First-principles data

Q: What does DFT (r2SCAN) give for pyrite-type silicon diphosphide?
A: The principal EFG component V$_{zz}$ at the Si site is -0.10 ×10²¹ V/m², the (V$_{xx}$ − V$_{yy}$)/V$_{zz}$ at the Si site is 0.00, the principal EFG component V$_{zz}$ at the P site is 5.03 ×10²¹ V/m² and the (V$_{xx}$ − V$_{yy}$)/V$_{zz}$ at the P site is 0.00.

Q: What does DFT (r2SCAN) give for CeIr2Si2 (I4/mmm)?
A: The principal EFG component V$_{zz}$ at the Si site is 1.21 ×10²¹ V/m² and the (V$_{xx}$ − V$_{yy}$)/V$_{zz}$ at the Si site is 0.01.